Calculated properties

With DFT-PBEsol, we obtain for the band of the Si-O stretch of OH bonded to Si (mixed with the motion of the slab's own bonds; bend of OH bonded to Si; the higher in wavenumber of 2 such; 2 modes per cell) at the reacting site after the step O-H* + SiMe3(OEt) → O-SiMe2(OEt)* + CH4 on low-cristobalite SiO2(101) (single-silanol coverage: 4.9 nm⁻²) (simulation cell of 1.6 nm²) (remark: such values missed their lab check in r2SCAN+rVV10; the product may have lower forms) an intensity-weighted ⟨ν̃_harm⟩ of 967 1/cm.